Calculated properties

Formula  Symmetry  System  Method  Result
SnSiC₂  R3m, no. 160  -  GGA-PBEsol  a-axis lattice constant 3.323 Å; length of lattice vector c 16.38 Å; mass density 5.435 g/cm3; mean distance to the closest neighbouring atom 1.951 Å; shortest interatomic distance 1.853 Å
TiIrSi2  -  (100) film, about 8 Å thick (on the ordered crystal's own axes)  GGA-PBEsol  a-axis lattice constant 5.013 Å; length of lattice vector b 5.637 Å; mean distance to the closest neighbouring atom 2.429 Å; thickness d from the bottommost to the topmost atom 6.218 Å